DFT results

Task: estimate the r²SCAN with semicore states result for an O atom (bonded to 2 In and 1 Zn at 1.93 to 2.18 Å) in a-InGaZnO$_4$ at a low density of 4.75 g/cm³ (non-defective cell, melt-quench realization 3) (remark: such values missed their lab check; a learned potential made the glass; the sign means little, as η is near 1).
Answer: ¹⁷O quadrupole coupling C_Q (eQV_zz/h) -4.19 MHz